Within MACE-MPA-0 (machine-learned potential), Al3InP4 (Amm2) (Imm2 order) is found to have an energy relative to the P-43m order of 10.83 meV/atom. Fe2Co3Ni (P3m1) (+3% biaxial strain in the (11-20) plane, other dimensions held) was studied in PBE, where its mean distance to the nearest neighbour equals 2.511 Å, its shortest distance from Ni to its first shell of neighbours equals 2.511 Å and its longest distance from Ni to its first shell of neighbours equals 2.589 Å. SrSnS3 (R3m) (at 2 GPa) was studied in PET-OMat-S (machine-learned potential), where its volume equals 24 Å³ per atom. Sc3InN4 (R-3m) was studied in PBE, where its calculated band gap equals 0.5 eV. Within PBEsol, Zn$_{6}$GaAl$_{3}$O$_{12}$ (Cm) (+2% biaxial strain parallel to (001), zero out-of-plane strain) is found to have a hole mass (harmonic mean over directions) of 1.176 m_e, an energy relative to the unstrained cell of 9.329 meV/atom and a mean in-plane stress, positive in tension of 7.137 GPa. Within PBE, SnWO$_{5}$ (Pm) (15 GPa) is found to have a lattice constant a of 3.652 Å, a lattice constant b of 3.714 Å, a lattice constant c of 6.352 Å, a density of 7.375 g/cm³, a mean distance to the nearest neighbour of 1.888 Å and a shortest distance from O to its first shell of neighbours of 1.785 Å. Within WC, Sc$_{2}$Al$_{3}$BN$_{6}$ (Cm) (remark: doubtful: it includes the strain energy of another functional's geometry) is found to have a formation energy of -1.5 eV per atom. Within r2SCAN+D3(BJ)-ATM, hafnium orthosilicate (P$\bar{6}$m2) (ε$_{biax}$ = +1% in the (10$\bar{1}$0) plane) is found to have an energy relative to the unstrained cell of 1.669 meV/atom and a mean in-plane stress, positive in tension of 1.183 GPa. Within PBEsol, Rb$_{3}$Bi$_{2}$ (C2/c) is found to have a volume of 45 Å³ per atom. PbCdS$_{2}$ (P4/mmm) (6 GPa) was studied in PBE, where its density of states within about 0.2 eV of the Fermi level equals 0.140 states/eV per atom. orthorhombic lutetium chromite (ε$_{biax}$ = +2% in the (001) plane) was studied in PBEsol (remark: not the ground state), where its volume equals 11 Å³ per atom. aluminium arsenate (I$\bar{4}$) (ε$_{biax}$ = -1.6% in the (001) plane) was studied in PBEsol, where its energy relative to the unstrained cell equals 1.159 meV/atom and its mean in-plane stress, positive in tension equals -0.478 GPa.